DFT results

Q: What does rev-vdW-DF2 give for Cd2SbI (R-3m) (remark: doubtful: it includes the strain energy of another functional's geometry)?
A: The formation energy is -0.3 eV per atom.

Task: estimate the DFT-PBEsol result for barium zirconium titanium oxide (Ba3ZrTi2O9) (P4/mmm).
Answer: formation energy -3.3 eV per atom

Q: What does PET-OMAD-S (machine-learned potential) give for TaW2CuAl7 (Cm)?
A: The formation energy is -0.2 eV per atom.

Task: estimate the AM05 result for the W-Pt-Al compound WPt6Al6 (Cm) (remark: doubtful: it includes the strain energy of another functional's geometry).
Answer: formation energy -0.6 eV per atom

Q: What does DFT (r2SCAN) give for SrZrSe3 (strontium zirconium selenide) (P63/mmc)?
A: The formation energy is -1.7 eV per atom.

Q: What does DFT-PBE give for ordered Hf0.5Zr0.5 (R-3m) (remark: doubtful: it includes the strain energy of another functional's geometry)?
A: The formation energy is 0.1 eV per atom.

Q: What does PBE+D3 give for ordered CdS0.5Se0.5 (P3m1)?
A: The formation energy is -0.7 eV per atom.

Q: What does MACE-MPA-0 (machine-learned potential) give for the Au-Ag-Cu-In compound Au3Ag2Cu2In2 (P3m1)?
A: The formation energy is -0.1 eV per atom.

Q: What does vdW-DF give for the Ir-Ag-Cu compound Ir2Ag3Cu11 (P3m1) (remark: doubtful: it includes the strain energy of another functional's geometry)?
A: The formation energy is 0.2 eV per atom.

Task: estimate the WC result for HfSiC2 (P63mc).
Answer: formation energy 0.0 eV per atom

Task: estimate the DFT-PBE result for tantalum tungsten titanium carbide (Ta4WTi2C7) (Cm).
Answer: formation energy -0.6 eV per atom

Task: estimate the PET-OMat-S (machine-learned potential) result for ZnGePAs (R3m).
Answer: formation energy -0.1 eV per atom

Q: What does MACE-MPA-0 (machine-learned potential) give for TaSbO5 (Pmmm)?
A: The formation energy is -2.2 eV per atom.

Task: estimate the DFT-PBEsol result for In6P3As2Sb (P-4m2).
Answer: formation energy -0.2 eV per atom

Task: estimate the DFT-PBE result for the Y-Co-Cu compound YCoCu (Imma).
Answer: formation energy -0.2 eV per atom

Task: estimate the MACE-MPA-0 (machine-learned potential) result for In3Ga2Sb5 (R3m).
Answer: formation energy -0.1 eV per atom

Task: estimate the DFT-PBE result for NbWS3Te (P3m1) (remark: doubtful: it includes the strain energy of another functional's geometry).
Answer: formation energy -0.7 eV per atom

Q: What does PBE+U give for lithium chromium silver oxide (LiCr3Ag4O8) (R-3m)?
A: The formation energy is -1.4 eV per atom.

Q: What does PET-MAD-S 1.6 (machine-learned potential) give for Ga3NPAs (Imm2)?
A: The formation energy is -0.3 eV per atom.

Q: What does PET-MAD-S 1.6 (machine-learned potential) give for In2GaPSb2 (C2/m)?
A: The formation energy is 0.0 eV per atom.

Q: What does DFT (r2SCAN) give for ordered Si0.5Ge2.5P4 (Pm)?
A: The formation energy is 0.2 eV per atom.

Q: What does PBE+D3 give for indium aluminum oxide (InAlO3) (R32) (remark: doubtful: it includes the strain energy of another functional's geometry)?
A: The formation energy is -2.2 eV per atom.

Q: What does r²SCAN+rVV10 give for ordered ZnTe0.75S0.25 (Cm)?
A: The formation energy is -0.6 eV per atom.

Q: What does DFT (r2SCAN) give for ordered Mg0.875Zn0.125Se (Cmmm)?
A: The formation energy is -1.3 eV per atom.